First-principles data

Q: What does r²SCAN+rVV10 give for PaSiBr in R-3m?
A: The size of the spin moment per protactinium atom with spin-orbit interaction included is 0.68 μ_B and the net spin magnetic moment including spin–orbit interaction is 0.90 μB per formula unit.